Ge₄O₉Pb in P6̄c2
functional: BEEF-vdW
remark: doubtful: it includes the strain energy of another functional's geometry
E_f: -1.58 eV per atom

BaF₁₂V₂ in P1
functional: SG4
remark: doubtful: it includes the strain energy of another functional's geometry
E_f: -2.92 eV per atom